| Crystal | Symmetry | Case | Functional | Calculated widest gap near the Fermi level [eV] | Calculated gap between filled and empty levels [eV] |
|---|---|---|---|---|---|
| monoclinic ScInGa₂N₄ | Pm | sulfur incorporated on the nitrogen sublattice (S_N) (site 4 of 4), site fraction 1/16 | PBEsol | 1.221 | 0.000 |